Calculated properties

formula & case & functional & remark & transition-state energy (relative to the separated reactants) [eV] & activation barrier (from the adsorbed state) [eV] & reaction energy (from the separated reactants to the adsorbed products) [eV] & reaction energy (from the separated reactants to the separated products) [eV] \\
\hline
Si(100)(2×1) saturated with one NH$_{2}$/H pair per dimer (all NH$_{2}$ on one side of the row) & reaction Si-H* + Ru(EtCp)2 → Si-Ru(EtCp)* + EtCpH (Ru(EtCp)2 = bis(ethylcyclopentadienyl)ruthenium) at a full inhibitor layer of butanethiol (bound by BuSH + NH2* → C4H9S* + NH3; 3.4 per nm²), surface cell area 1.18 nm² & optB88-vdW//r2SCAN+rVV10 & not checked against measurements & 1.46 & 2.36 & 1.27 & 0.96 \\